DFT results

r²SCAN+U and HSE06 gives MgMoF6 [R-3] an electronic permittivity of 2.21, an ionic permittivity of 3.15, a refractive index of 1.49, a birefringence of 0.011, a reflectance below the gap of 0.038 and an electronic polarisability of 7.27 Å³ per formula unit. r2SCAN gives CdCu₄S₈Sn₂Zn [#111] an electronic permittivity of 9.69, an ionic permittivity of 2.79, a refractive index of 3.11, a birefringence of 0.166, a reflectance below the gap of 0.264 and an electronic polarisability of 58.2 Å³ per formula unit.